When GaCrV<sub>2</sub>O<sub>6</sub> in R3, no. 146 is calculated with r2SCAN+U, the net magnetic moment μ is 0.00 μB per atom.
When Mn<sub>2</sub>Be in I4/mcm, no. 140 is calculated with r²SCAN, the net magnetic moment μ is 0.00 μB per atom.
When MgZrF<sub>6</sub> in P-31c, no. 163 is calculated with r2SCAN0, the net magnetic moment μ is 0.00 μB per atom.
When TiFeCo<sub>4</sub>Ge<sub>2</sub> in R-3m, no. 166 is calculated with r²SCAN, the net magnetic moment μ is 1.00 μB per atom.
When CsBi2F7 in P-3m1 is calculated with r²SCAN, the net magnetic moment μ is 0.00 μB per atom.
We ran GGA-PBE on ScFe<sub>4</sub>Al<sub>8</sub> in I4/mmm, no. 139 and found that its net magnetic moment μ is 0.00 μB per atom.
We ran r²SCAN on KSn<sub>2</sub>As<sub>2</sub> in P6<sub>3</sub>/mmc, no. 194 and found that its net magnetic moment μ is 0.00 μB per atom.
When MnAuF<sub>5</sub> in P4/mmm, no. 123 is calculated with r2SCAN+U, the net magnetic moment μ is 0.00 μB per atom.
We ran r2SCAN+U on FeUO<sub>4</sub> in Pna2<sub>1</sub>, no. 33 (remark: the magnetic order is undecided) and found that its net magnetic moment μ is 0.00 μB per atom.
Measurements on Co2FeO4 (Fd-3m) find a saturation moment per atom of 0.143 μB (spinel). We ran r²SCAN on Co<sub>2</sub>FeO<sub>4</sub> in Fd-3m, no. 227 and found that its net magnetic moment μ is 0.00 μB per atom.
We ran r2SCAN+U on Mn<sub>19</sub>O<sub>20</sub> in I222, no. 23 and found that its net magnetic moment μ is 0.08 μB per atom.
When MgIn<sub>2</sub>SiP<sub>4</sub> in Pmn2<sub>1</sub>, no. 31 is calculated with r²SCAN, the net magnetic moment μ is 0.00 μB per atom.
We ran r²SCAN on FePt2Cu in Cmmm and found that its net magnetic moment μ is 0.00 μB per atom.
When PbO2 in Pnma is calculated with r²SCAN, the net magnetic moment μ is 0.00 μB per atom.
When MnIn2GaO6 in P-6m2 is calculated with r²SCAN, the net magnetic moment μ is 0.00 μB per atom.
We ran r2SCAN+rVV10 on K<sub>4</sub>Ra<sub>2</sub>SnAs<sub>4</sub> in Cmc2<sub>1</sub>, no. 36 and found that its net magnetic moment μ is 0.00 μB per atom.
We ran r²SCAN on AcIr2P2 in P4/nmm and found that its net magnetic moment μ is 0.00 μB per atom.
When ZnCoAl<sub>4</sub>O<sub>8</sub> in F-43m, no. 216 is calculated with r2SCAN+U, the net magnetic moment μ is 0.00 μB per atom.
We ran r²SCAN on KNaLaNbO<sub>5</sub> in P4/nmm, no. 129 and found that its net magnetic moment μ is 0.00 μB per atom.
We ran r²SCAN on La<sub>3</sub>AlO in Pm-3m, no. 221 and found that its net magnetic moment μ is 0.00 μB per atom.
We ran r²SCAN on MgBe<sub>5</sub>SiC<sub>4</sub> in R3m, no. 160 and found that its net magnetic moment μ is 0.00 μB per atom.
When Mg<sub>2</sub>Fe<sub>2</sub>O<sub>5</sub> in Cmcm, no. 63 is calculated with r2SCAN+U, the net magnetic moment μ is 0.00 μB per atom.
We ran r²SCAN on U2AsP in R-3m and found that its net magnetic moment μ is 0.00 μB per atom.
When LuWO<sub>4</sub>Cl in P-1, no. 2 is calculated with r2SCAN+rVV10, the net magnetic moment μ is 0.00 μB per atom.